compound; system; theory; result
gadolinium-doped AlN, hexagonal BN-like polymorph with planarity enforced, 33.3% cation-site doping; clamped to the wurtzite phase's (0001) plane at +3% biaxial strain, one quasi-random Al32Gd16N48 cell; r2SCAN+rVV10; "mean Bader charge of Al 2.48 e; mean Bader charge of Gd 1.86 e; mean Bader charge of N -2.27 e"
zinc blende AlN with Ca on 4.17% of the cation sites and Hf on 4.17% of the cation sites; stress-free, one quasi-random Al44Ca2Hf2N48 cell; r2SCAN+rVV10; "mean Bader charge of Al 2.49 e; mean Bader charge of Hf 2.30 e; mean Bader charge of Ca 1.40 e; mean Bader charge of N -2.44 e"
halite-type Al₀.₇₅Sc₀.₂₅N with gadolinium replacing 2.08% of the host cations; stress-free, one quasi-random Al35Sc12GdN48 cell; r2SCAN+rVV10; "mean Bader charge of Al 2.53 e; mean Bader charge of Sc 1.89 e; mean Bader charge of Gd 1.85 e; mean Bader charge of N -2.35 e"
wurtzite Al0.67Sc0.33N with Ga on 33.3% of the cation sites; stress-free, one quasi-random Sc16Al16Ga16N48 cell; r2SCAN+rVV10; "mean Bader charge of Al 2.49 e; mean Bader charge of Ga 1.64 e; mean Bader charge of Sc 1.89 e; mean Bader charge of N -2.01 e"
antipolar orthorhombic Pbca Hf₀.₅Zr₀.₅O₂ with an aluminum cation fraction of 6.25% and a compensating oxygen-vacancy concentration of 1.56% of O sites; clamped to the polar phase's (001) plane at +2% biaxial strain, in its own lowest orientation, one quasi-random Hf15Zr15Al2O63 cell; r2SCAN+rVV10; "mean Bader charge of Al 2.59 e; mean Bader charge of Hf 2.73 e; mean Bader charge of Zr 2.68 e; mean Bader charge of O -1.37 e"
wurtzite Al₀.₇₅Sc₀.₂₅N co-doped with Ca (2.08% of cation sites) and Si (2.08% of cation sites); stress-free, one quasi-random Al34Sc12SiCaN48 cell; r2SCAN+rVV10; "mean Bader charge of Al 2.49 e; mean Bader charge of Sc 1.88 e; mean Bader charge of Ca 1.42 e; mean Bader charge of Si 3.13 e; mean Bader charge of N -2.33 e"
halite-type Al₀.₈₃Sc₀.₁₇N with gadolinium replacing 12.5% of the host cations; stress-free, one quasi-random Al34Sc8Gd6N48 cell; r2SCAN+rVV10; "mean Bader charge of Al 2.51 e; mean Bader charge of Sc 1.89 e; mean Bader charge of Gd 1.88 e; mean Bader charge of N -2.33 e"
wurtzite AlN co-doped with Ca (8.33% of cation sites) and Hf (8.33% of cation sites); (0001) film at +2% biaxial strain, one quasi-random Al40Ca4Hf4N48 cell; r2SCAN+rVV10; "mean Bader charge of Al 2.49 e; mean Bader charge of Ca 1.44 e; mean Bader charge of Hf 2.35 e; mean Bader charge of N -2.39 e"